Computed values

compound, symmetry, system, method, volume [Å³ per atom]
HfSiC2, P6_3mc, under 5 GPa pressure, PET-OMAD-S (machine-learned potential), 13